tetragonal Ga₄Rh₂Ru in I4/mmm was studied in r2SCAN meta-GGA, where its interband ε2 (3 eV) equals 11 and its interband ε2 (5 eV) equals 5.6.

Within r2SCAN meta-GGA, C15b MgNi₄Y is found to have an interband ε2 (0.5 eV) of 73, an interband ε2 (0.75 eV) of 79, an interband ε2 (1 eV) of 45, an interband ε2 (1.25 eV) of 36, an interband ε2 (1.5 eV) of 32 and an interband ε2 (2 eV) of 15.